DFT results

* IrRhPt4Al8 in P2/m: optPBE-vdW calculated electronic band gap 0.00 eV
* TiNb3W3Al in R3, -0.75% strain applied along the [11-20] axis: PBEsol calculated electronic band gap 0.00 eV
* brookite TiO2 in Pbca, strained +3.6% in shear between [001] and [100]: GFN1-xTB (tight binding) calculated electronic band gap 2.06 eV; vs experiment: unstrained TiO2 (brookite, Pbca): band gap 3.0 eV
* LaSc3O6 in Imm2, (010) in-plane biaxial strain of +0.5%: mBJ calculated electronic band gap 4.21 eV
* InSbTe2 in R3m: SCAN calculated electronic band gap 0.00 eV
* LuScTa2O8 in P2: DD-PBE0 calculated electronic band gap 6.07 eV
* La2CdZnP2O2 in P-4m2, same cell size and shape as La2CdZnAs2O2: BEEF-vdW calculated electronic band gap 1.07 eV
* YLuNi2In4 in Amm2: HSE06 calculated electronic band gap 0.00 eV
* GeSi2 in P-3m1: BEEF-vdW calculated electronic band gap 0.32 eV
* PdPtSe2O6 in P-1, -3% uniaxial strain along [001]: HSE06 calculated electronic band gap 2.45 eV
* V3FeAl2C2 in P3m1: SOGGA calculated electronic band gap 0.00 eV
* Mg3S2Te in Immm: B3PW91 calculated electronic band gap 2.07 eV
* ZnHgSi2P4 in I-4: HSE06 calculated electronic band gap 2.20 eV
* HfZr5GaSb2 in Amm2, (001) biaxial strain, ε_∥ = -3%, ε_⊥ = 0: HISS+SOC calculated electronic band gap 0.00 eV
* MgHf3N in Pm-3m: WC calculated electronic band gap 0.00 eV
* Ca2SnO4 in Pbam, (010) biaxial strain, ε_∥ = +3%, ε_⊥ = 0: HSE06 calculated electronic band gap 4.12 eV; vs experiment: unstrained Ca2SnO4 (Pbam): band gap 5.05 eV